We ran DD-r2SCANH with spin-orbit coupling on AgC2O2 (C2/m) and found that its Eg^dir − Eg (DD-r2SCANH) is 0.28 eV. When LuO2Rb (R-3m) is calculated with DD-r2SCANH with spin-orbit coupling, the Eg^dir − Eg (DD-r2SCANH) is 0.33 eV. When H4I3In2N (Amm2) is calculated with DD-r2SCANH with spin-orbit coupling, the Eg^dir − Eg (DD-r2SCANH) is 0.16 eV. We ran DD-r2SCANH with spin-orbit coupling on RbNbB2O6 (Pmn21) and found that its Eg^dir − Eg (DD-r2SCANH) is 0.30 eV. When KMgSb (P4/nmm) is calculated with DD-r2SCANH with spin-orbit coupling, the Eg^dir − Eg (DD-r2SCANH) is 0.00 eV. We ran DD-r2SCANH with spin-orbit coupling on AgBrOPb (P4/nmm) and found that its Eg^dir − Eg (DD-r2SCANH) is 0.37 eV. We ran DD-r2SCANH with spin-orbit coupling on O3-NaO2Rh and found that its Eg^dir − Eg (DD-r2SCANH) is 0.13 eV. We ran DD-r2SCANH with spin-orbit coupling on Br3Rb (Cmcm) and found that its Eg^dir − Eg (DD-r2SCANH) is 0.03 eV. We ran DD-r2SCANH with spin-orbit coupling on PbTeO3 (R3c) and found that its Eg^dir − Eg (DD-r2SCANH) is 0.00 eV. When F2GeIK (P21/m) is calculated with DD-r2SCANH with spin-orbit coupling, the Eg^dir − Eg (DD-r2SCANH) is 0.02 eV. We ran DD-r2SCANH with spin-orbit coupling on BrPZn2 (Pna21) and found that its Eg^dir − Eg (DD-r2SCANH) is 0.00 eV. We ran DD-r2SCANH with spin-orbit coupling on Ba3I8Tl2 (C2) and found that its Eg^dir − Eg (DD-r2SCANH) is 0.14 eV. When BrCuSe2 (P21/c) is calculated with DD-r2SCANH with spin-orbit coupling, the Eg^dir − Eg (DD-r2SCANH) is 0.04 eV. When sulvanite-type Cu3NbTe4 is calculated with DD-r2SCANH with spin-orbit coupling, the Eg^dir − Eg (DD-r2SCANH) is 0.58 eV. We ran DD-r2SCANH with spin-orbit coupling on F6MgPd (R-3) and found that its Eg^dir − Eg (DD-r2SCANH) is 0.00 eV. When Ge2S5Sr (Fd-3m) is calculated with DD-r2SCANH with spin-orbit coupling, the Eg^dir − Eg (DD-r2SCANH) is 0.00 eV. When double perovskite Ca2INaO6 is calculated with DD-r2SCANH with spin-orbit coupling, the Eg^dir − Eg (DD-r2SCANH) is 0.14 eV. When Cl4I2Pb3 (R-3m) is calculated with DD-r2SCANH with spin-orbit coupling, the Eg^dir − Eg (DD-r2SCANH) is 0.00 eV. We ran DD-r2SCANH with spin-orbit coupling on LaRhSe (F-43m) and found that its Eg^dir − Eg (DD-r2SCANH) is 0.00 eV. When BaC4O4 (C2/m) is calculated with DD-r2SCANH with spin-orbit coupling, the Eg^dir − Eg (DD-r2SCANH) is 0.00 eV. We ran DD-r2SCANH with spin-orbit coupling on I5KO12 (C2) and found that its Eg^dir − Eg (DD-r2SCANH) is 0.03 eV. We ran DD-r2SCANH on Mg2N3V (Cc) and found that its Eg^dir − Eg (DD-r2SCANH) is 0.20 eV. When Cl6Li2Ti (P-31m) is calculated with DD-r2SCANH, the Eg^dir − Eg (DD-r2SCANH) is 0.10 eV. When rhombohedral BN is calculated with DD-r2SCANH, the Eg^dir − Eg (DD-r2SCANH) is 0.67 eV. We ran DD-r2SCANH with spin-orbit coupling on NaSnBr3 (R3c) and found that its Eg^dir − Eg (DD-r2SCANH) is 0.01 eV. When Tl2MgCl2F2 (I4/mmm) is calculated with DD-r2SCANH with spin-orbit coupling, the Eg^dir − Eg (DD-r2SCANH) is 0.02 eV. We ran DD-r2SCANH with spin-orbit coupling on KAg2PS4 (I-42m) and found that its Eg^dir − Eg (DD-r2SCANH) is 0.44 eV. We ran DD-r2SCANH with spin-orbit coupling on As2Ba3O2Zn2 (R-3m) and found that its Eg^dir − Eg (DD-r2SCANH) is 0.03 eV. When F3H2NZn2 (Pnma) is calculated with DD-r2SCANH with spin-orbit coupling, the Eg^dir − Eg (DD-r2SCANH) is 0.00 eV. We ran DD-r2SCANH on Na2O3Si (Cmc21) and found that its Eg^dir − Eg (DD-r2SCANH) is 0.31 eV. When AcCl3 (P63/m) is calculated with DD-r2SCANH with spin-orbit coupling, the Eg^dir − Eg (DD-r2SCANH) is 0.00 eV. We ran DD-r2SCANH with spin-orbit coupling on SrIn2O4 (Fd-3m) and found that its Eg^dir − Eg (DD-r2SCANH) is 0.01 eV.